Simulation summary

Calculations on tetragonal Co<sub>2</sub>VMg in #123 with r²SCAN yield a magnetic moment per atom of 0.00 μ_B/atom. Calculations on tetragonal Al<sub>4</sub>Fe<sub>5</sub>Cr in #123 with r²SCAN yield a magnetic moment per atom of 0.00 μ_B/atom. Calculations on monoclinic IrBa<sub>5</sub>Br<sub>5</sub> in #12 with r2SCAN+rVV10 yield a magnetic moment per atom of 0.00 μ_B/atom. With r²SCAN, we obtain for NaSr3RhO6 in R-3c a magnetic moment per atom of 0.18 μ_B/atom. Calculations on KNpF6 in Fm-3m with r²SCAN yield a magnetic moment per atom of 0.25 μ_B/atom. With r²SCAN, we obtain for NiCo2Se4 in Fd-3m a magnetic moment per atom of 0.00 μ_B/atom. Calculations on triclinic V<sub>3</sub>Sn<sub>3</sub>Cr<sub>2</sub>Li<sub>4</sub>O<sub>16</sub> in #1 with r2SCAN+U yield a magnetic moment per atom of 0.04 μ_B/atom. With r2SCAN+U, we obtain for triclinic CrIn<sub>2</sub>F<sub>6</sub> in #2 a magnetic moment per atom of 0.00 μ_B/atom. Calculations on RbAgCo2Cl6 in C2/c with r2SCAN+U+rVV10 yield a magnetic moment per atom of 0.00 μ_B/atom. Calculations on monoclinic K<sub>2</sub>Co(SO<sub>4</sub>)<sub>2</sub>·6H<sub>2</sub>O in #14 with r2SCAN+U yield a magnetic moment per atom of 0.10 μ_B/atom. Calculations on monoclinic CrI<sub>2</sub>Br in #12 with r2SCAN+U+rVV10 yield a magnetic moment per atom of 0.75 μ_B/atom. Calculations on hexagonal Pb<sub>4</sub>Pu<sub>5</sub> in #193 with r²SCAN yield a magnetic moment per atom of 3.25 μ_B/atom. With r2SCAN+U, we obtain for CoVAsO6 in P-31c a magnetic moment per atom of 0.00 μ_B/atom. Calculations on tetragonal CoGdSi in #129 with r²SCAN yield a magnetic moment per atom of 0.00 μ_B/atom. With r2SCAN+rVV10, we obtain for monoclinic Ce<sub>2</sub>LaK<sub>3</sub>S<sub>6</sub> in #12 a magnetic moment per atom of 0.17 μ_B/atom. Calculations on NaUSn2S6 in R3 with r2SCAN+rVV10 yield a magnetic moment per atom of 0.10 μ_B/atom. Calculations on orthorhombic Cu<sub>4</sub>Ca<sub>3</sub>Ra<sub>2</sub>TlO<sub>11</sub> in #25 with r²SCAN yield a magnetic moment per atom of 0.00 μ_B/atom. With r²SCAN, we obtain for orthorhombic MnNbP in #62 a magnetic moment per atom of 0.00 μ_B/atom. With r²SCAN, we obtain for cubic NpPbK<sub>2</sub>O<sub>6</sub> in #225 a magnetic moment per atom of 0.00 μ_B/atom. With r2SCAN+U, we obtain for rhombohedral Ni<sub>2</sub>Ra<sub>2</sub>CsF<sub>9</sub> in #160 a magnetic moment per atom of 0.00 μ_B/atom. Calculations on V3Mo3Fe in P21/m with r²SCAN yield a magnetic moment per atom of 0.00 μ_B/atom. With r²SCAN, we obtain for CaLa2IrO6 in P21/c a magnetic moment per atom of 0.10 μ_B/atom. Calculations on LiSr3OsO6 in R-3c with r²SCAN yield a magnetic moment per atom of 0.00 μ_B/atom. Calculations on rhombohedral ZnNi<sub>3</sub>Ti<sub>4</sub> in #166 with r²SCAN yield a magnetic moment per atom of 0.00 μ_B/atom. With r²SCAN, we obtain for tetragonal FeMn<sub>2</sub>B<sub>2</sub> in #127 a magnetic moment per atom of 1.31 μ_B/atom. Calculations on monoclinic NpIn<sub>3</sub>Cl<sub>7</sub> in #8 with r2SCAN+rVV10 yield a magnetic moment per atom of 0.27 μ_B/atom. Calculations on tetragonal Pt<sub>2</sub>Pd<sub>3</sub>Rh in #123 with r²SCAN yield a magnetic moment per atom of 0.47 μ_B/atom. Calculations on monoclinic PuScK<sub>2</sub>S<sub>4</sub> in #10 with r2SCAN+rVV10 yield a magnetic moment per atom of 0.00 μ_B/atom. With r2SCAN+rVV10, we obtain for monoclinic PuRb<sub>2</sub>I<sub>2</sub>Cl<sub>4</sub> in #12 a magnetic moment per atom of 0.00 μ_B/atom. Calculations on monoclinic NaLi<sub>2</sub>CoCO<sub>7</sub>P in #4 with r2SCAN+U yield a magnetic moment per atom of 0.00 μ_B/atom. With r²SCAN, we obtain for Hf4CoNiP2 in Pm a magnetic moment per atom of 0.00 μ_B/atom. With r²SCAN, we obtain for trigonal Hf<sub>2</sub>NpBa<sub>3</sub>O<sub>9</sub> in #164 a magnetic moment per atom of 0.00 μ_B/atom.